Calculated properties

## Mg2CdSe3 in Cc, neutral missing magnesium atom, Wyckoff 4a, (x, y, z) = (0, 0.08, 0), Mg-rich chemical potentials
r²SCAN+rVV10 results
ΔEf: 5.57 eV

## BaSnF6 in R-3, neutral missing tin atom, Sn-rich growth conditions
r2SCAN results
ΔEf: 16.28 eV

## AgMg2AlTe4 in I-42m, neutral missing silver atom, Ag-rich growth conditions
r²SCAN+rVV10 results
ΔEf: 1.13 eV

## CdZn3S4 in P-43m, neutral missing sulfur atom, S-rich growth conditions
r2SCAN results
ΔEf: 3.45 eV

## Ta5Ge3 in I4/mcm, neutral missing germanium atom, Wyckoff 4a, (x, y, z) = (0, 0, 0.25), Ge-rich chemical potentials
r2SCAN results
ΔEf: 2.05 eV

## Sr3In11 in Immm, neutral missing strontium atom, Sr-rich chemical potentials, position 4i, (x, y, z) = (0, 0, 0.31)
r2SCAN results
ΔEf: 2.29 eV

## langasite-type Sr3Al3TaSi2O14, neutral missing oxygen atom, 2d site at (1/3, 2/3, 0.79), O-rich limit
r2SCAN results
ΔEf: 5.90 eV

## In2AsSe in R-3m, neutral missing arsenic atom, As-rich growth conditions
r2SCAN results
ΔEf: 1.72 eV

## cubic Dy2O3, neutral missing oxygen atom, O-rich growth conditions
r2SCAN results
ΔEf: 7.09 eV

## Sr2GaSbO6 in I4/m, neutral missing oxygen atom, Wyckoff position 8h (0.22, 0.28, 0), in the O-rich limit
r2SCAN results
ΔEf: 3.95 eV

## RbCu4Se3 in P4/mmm, neutral missing rubidium atom, Rb-rich growth conditions
r2SCAN results
ΔEf: 2.42 eV

## Nb4AlC3 in P6_3/mmc, neutral missing niobium atom, 4e site (0, 0, 0.16), under Nb-rich conditions
r2SCAN results
ΔEf: 3.70 eV

## half-Heusler ScPdBi, neutral missing bismuth atom, Bi-rich growth conditions
r2SCAN results
remark: ends as Pd on Bi's site beside a vacancy of Pd
ΔEf: 3.31 eV

## V3GeC in Cmcm, neutral Ge vacancy, Ge-rich
r2SCAN results
ΔEf: 2.69 eV

## pre-perovskite PbTiO3, neutral missing titanium atom, Ti-rich growth conditions
r2SCAN results
ΔEf: 11.53 eV

## Ag2CdSiS4 in Pmn2_1, neutral missing cadmium atom, Cd-rich growth conditions
r2SCAN results
ΔEf: 2.91 eV

## AlZr3N2 in P6_3/mmc, neutral missing aluminum atom, Al-rich growth conditions
r2SCAN results
ΔEf: 3.31 eV

## RbMo3Te3 in P6_3/m, neutral missing tellurium atom, Te-rich growth conditions
r²SCAN+rVV10 results
ΔEf: 2.79 eV

## orthorhombic BaZn2As2, neutral missing zinc atom, Wyckoff position 4c at (0.1, 0.25, 0.05), Zn-rich limit
r2SCAN results
ΔEf: 1.16 eV

## beta-Cu2V2O7 in C2/c, neutral missing vanadium atom, V-rich growth conditions
r2SCAN results
ΔEf: 11.51 eV

## infinite-layer LaNiO2, neutral missing oxygen atom, O-rich growth conditions
r²SCAN+U results
ΔEf: 5.40 eV

## Ba3Al2Sn2 in Immm, neutral missing barium atom, Ba-rich chemical potentials, position 4j, (x, y, z) = (0.5, 0, 0.18)
r2SCAN results
ΔEf: 2.33 eV

## α-PbO2-type GeO2, neutral missing germanium atom, Ge-rich growth conditions
r2SCAN results
ΔEf: 11.57 eV

## In2AlAs3 in I-4m2, neutral missing aluminum atom, Al-rich growth conditions
r²SCAN+rVV10 results
ΔEf: 4.26 eV